Calculated properties

- Zr4CoAu intermetallic (I422, #97): MACE-MPA-0 (machine-learned potential) elastic constant C44 27.71 GPa
- Al3PAs2 (I-4m2), (100) surface, 3.9 Å film: PBEsol electron affinity 3.94 eV
- BSbO4 (I-4, #82): r2SCAN lattice constant a 4.755 Å, lattice constant c 6.981 Å
- TiGe2O6 (C2, #5): PBE min. internuclear distance 1.754 Å
- Sr2CN2Cl2 (010) (C2/m, #12), 8.5 Å thick film: HSE06@PBE theoretical band gap 4.30 eV
- Na2Bi2S3O (Imm2, #44): r2SCAN ρ 5.545 g/cm^3, nearest-neighbor distance averaged over all atoms 2.605 Å, lattice constant a 5.472 Å, b-axis lattice constant 5.575 Å, lattice constant c 11.31 Å, mean separation ⟨d⟩ between sulfur and its 6 closest neighbors 2.816 Å
- Hf2P2S (P-3m1), (10-11) surface, 9.3 Å film: WC WF 3.37 eV
- In2PSb (P-4m2): PBEsol average volume per atom 29.8 Å^3/atom